Computed values

HSE predicts that ReRu₃ (P6₃/mmc, No. 194) has a formation energy of -0.14 eV/atom.
GGA-PBEsol gives Pd₂GaPb₃ (Fmm2, No. 42) a cell volume per atom of 21.3 Å³/atom.
r2SCAN+SOC predicts that anatase-type SnO₂ has an electron effective mass of 0.24 mₑ. As measured, SnO2 (P42/mnm) has an electron mass of 0.3 m_e (density-of-states).
GGA-PBEsol predicts that K₂CuAuBr₆ (I4/mmm, No. 139) (constrained to the K₂CuAuCl₆ lattice) has a density of electronic states g(E) within roughly 0.2 eV on either side of the Fermi level of 0.186 states/eV per atom.